amorphous Ga2O3, O atom (bonded to 3 Ga at 1.83 to 1.85 Å), defect-free, quenched sample 3 by HSE06 on r2SCAN geometries (remark: such values missed their lab check; a learned potential made the glass) -> ¹⁷O quadrupole coupling constant (C_Q) 5.45 MHz
gas-phase dissociative electron attachment e⁻ + InH3(SMe2) → InH3⁻ + Me2S by r2SCAN-D4//ωB97X-D3(BJ) (remark: not checked against measurements) -> 0 K thermochemical threshold energy 0.04 eV
HfO2:Pb (Pca2₁, 6.25% cation-site substitution, 3.12% of O sites vacant for charge balance), σ = 0, Hf30Pb2O62 SQS (one configuration), monodomain, direction 1 = longest axis, direction 3 = +P defined from the fluorite structure by LDA (remark: not checked against measurements) -> d33 -2.4 pm/V, d31 -1.7 pm/V, d32 -2.9 pm/V, d15 -1.7 pm/V, d24 6.8 pm/V, effective d33,f of a film clamped by its substrate, along c -3.94 pm/V
SiOCH3(ads) on TaSi2(10-12) with Si termination by rev-vdW-DF2 -> adsorbate net charge from Bader charge analysis -0.18 e, adsorption-induced work function change at a coverage of one adsorbate per 1.53 nm² -0.25 eV, highest harmonic wavenumber of the adsorbate 3028 cm-1
rhodium silicide (RhSi) (Pnma, no. 62), (011) slab, outer planes as cut: Si2/Rh2/Rh2/Si2 at depths of 0.0/0.7/1.0/1.7 Å, axes: 5.6 × 3.1 × 6.4 Å by RPBE//rev-vdW-DF2 (remark: not checked against measurements) -> surface energy γ 1.3 J/m^2
amorphous InGaZnO4 generated with a cooling rate of 3 K/ps, H atom (neighbours Ga at 1.60 Å (which has 4 O); nearest O at 2.48 and 2.48 Å) at an O vacancy holding two H (charge 0; as two H on metals; the missing O was bonded to 3 Ga; nearest metals Ga at 1.6 Å, Ga at 2.1 Å, Ga at 2.8 Å, Ga at 2.9 Å and Zn at 3.3 Å) by r²SCAN (remark: such values missed their lab check, which had only other elements; a learned potential made the glass; includes a lasting rearrangement of the glass) -> electric quadrupole coupling constant C_Q of the ²H nucleus 0.060 MHz, quadrupole asymmetry parameter η 0.30
amorphous SiBCN (hydrogen content 8 at.%, cell composition Si28B24N54C8H10), one NH3 molecule, at the bottleneck of one cell, ring of 4 Si, 5 B and 9 N atoms, centered 1.65 Å from the nearest atom of the unperturbed glass, shortest contact N–H 1.84 Å by transition-state theory on r2SCAN+rVV10 (remark: not checked against measurements; the glass is a bond-switching model; for the intact gas, which may also react with the glass; a lower path may be missing; uncertain by an order of magnitude or more; a real film may be far more permeable) -> base-10 logarithm of the gas permeability of that cell in mol/(m·s·Pa) at 200 °C in the dilute limit -17.8, base-10 logarithm of the gas permeability of that cell in mol/(m·s·Pa) at 400 °C in the dilute limit -17.0
single Cu adatom on Ta(110) with Ag in a quarter of its top layer by PBEsol (remark: the same calculation in r2SCAN+rVV10 missed its lab check on metal adatoms; the added element's arrangement is assumed) -> adatom binding energy relative to the free atom (negative = bound) -3.804 eV
bare Pt(111), C atom (in C5MoO5; bonded to O and Mo, and to Pt of the surface; one of 3 alike) of the adsorbed product of the step Mo(CO)6 → Mo(CO)5* + CO*, coverage 0.94 per nm² by r2SCAN on r2SCAN+rVV10 geometries (remark: the program warned about the relaxation's electronic state; the product may have lower forms) -> Bader charge on C in the ground state 0.84 e, q_Bader(C) with the core hole (hole charge included) 0.20 e, adsorbate's uptake of Bader electrons in response to core ionisation (overstates the charge transfer) 0.99, peak-to-peak variation of the initial-state carbon 1s shift among like atoms 0.18 eV
clean Mo(110), H2O adsorbed on a full inhibitor layer of aniline (bound by aniline → C6H6N* + ½ H2; 2.6 per nm²), in-plane cell area 1.54 nm², pressure of the gas 10 Pa by transition-state theory on optB88-vdW//r2SCAN+rVV10 (remark: r2SCAN+rVV10 missed its lab check on layers' densities and losses) -> base-10 logarithm of the equilibrium fractional coverage of the intact adsorbate at 250 °C, without reactions -7.5
Li-B co-doped wurtzite ZnO with 16.7% Li and 16.7% B on the cation sites, zero stress, one Zn32Li8B8O48 special quasirandom structure (SQS) by HSE06 (remark: not checked against measurements) -> vL along c at constant D 5.78 km s⁻¹
SiMe3(NMe2) adsorbed on fluorinated wurtzite ZnO(10-10), with 11.9 F per nm², molecularly adsorbed at 0.75 per nm² by r2SCAN+rVV10 (remark: the surface is metastable, as it has a lower form; a bond of the surface opens) -> shortest adsorbate–surface N–Zn distance 2.02 angstrom, largest Δr(Si–N) upon adsorption 0.093 angstrom, largest Δr(C–N) upon adsorption 0.042 angstrom, largest Δr(Si–C) upon adsorption -0.013 angstrom
hydroxylated monoclinic HfO2 (-111) facet with 2.3 terminal OH and 2.3 μ-OH groups per nm², O atom (bonded to C, and to Hf of the surface) of intact adsorbed hexafluoroacetylacetone (enol), adsorption density 0.76 nm⁻² by r2SCAN ΔSCF on r2SCAN+rVV10 geometries (remark: not checked against measurements; at best metastable, as a reacted form is lower; a bond of the surface opens) -> core-level O 1s binding-energy shift (relative to O bonded to C in gaseous Hhfac) -2.09 eV, initial-state part of the O 1s shift (relative to O bonded to C in gaseous Hhfac) -0.82 eV, final-state (screening) part of the O 1s shift (relative to O bonded to C in gaseous Hhfac) -1.27 eV
the aqueous equilibrium C6H7O7⁻ ⇌ C6H6O7²⁻ + H⁺, ligand, in any protonation state: citrate by r2SCAN-D4/SMD//B3LYP-D4 with no outer waters and a literature proton hydration energy (remark: the same calculation in ωB97M-V/SMD missed its lab check; the method's mean absolute error on like measurements is 3.4 log units) -> acid ionization constant (pK_a) at 25 °C 2.9
tetragonal lead titanium oxide, Co at the Pb position (Co_{Pb}), using elemental reference phases for the atomic chemical potentials by rev-vdW-DF2 with HSE06 band edges (remark: not checked against measurements) -> formation energy with the Fermi level at midgap 2.07 eV, ground-state defect charge for EF − EV = Eg/2 1 e
fcc Cu(111) / AlNi-terminated Cmmm Ni5Al3(001) junction, stacking listed from the bottom, 14:3 coincidence supercell, up to 2.5% strain, close-packed rows aligned by r²SCAN (remark: an idealized interface) -> interplanar distance across the Cu/Ni5Al3 interface (Cu lower, Ni5Al3 upper) 1.92 angstrom, smallest Cu–Al spacing between the lower Cu and the upper Ni5Al3 2.45 angstrom, smallest Cu–Ni spacing between the lower Cu and the upper Ni5Al3 2.39 angstrom